With DFT-r2SCAN, we obtain for L21 ScAu2In a second-order elastic constant C11 of 126 GPa, a second-order elastic constant C12 of 112 GPa and a second-order elastic constant C44 of 54.8 GPa.

Calculations on CaVO3 (space group C2/c) with r²SCAN+U yield a T_N of 143 K, a T_MFA of 180 K, a T_CW of 27 K, a magnon bandwidth of 134 meV and a max. magnon speed of 28 km s⁻¹.